Simulation summary

Within py-sc-fermi, on r2SCAN+rVV10's energies with HSE06's band edges, BiIn₃S₆ in P2₁/m is found to have a log10 of the dissolved n-type dopant concentration (atoms/cm³) of 19.7, a log10 of the electron carrier density n (cm⁻³) at room temperature of 9.6 and a Fermi level position below the conduction band minimum at room temperature of 0.58 eV.

Within py-sc-fermi, on r2SCAN's energies with HSE06's band edges, Sr₅Bi₂O₂ in P4/mmm is found to have a log10 of the dissolved n-type dopant concentration (atoms/cm³) of 19.9.